DFT results

Q: What does DFT-LDA give for Cu2SiS3 (Cmc21) (remark: doubtful: it includes the strain energy of another functional's geometry)?
A: The formation energy is -0.5 eV/atom.